Simulation summary

VTiNb2S5O3 [Cm]; r²SCAN (remark: doubtful: the cell and its end members may not have kept one structure); energy of mixing from Nb2TiVO8 and Nb2TiVS8 in the Cmmm structure 58.67 meV/atom
VTiNb2S2O6 [Amm2]; MS0 (remark: doubtful: it includes the strain energy of another functional's geometry); energy of mixing from Nb2TiVO8 and Nb2TiVS8 in the Cmmm structure 117.7 meV/atom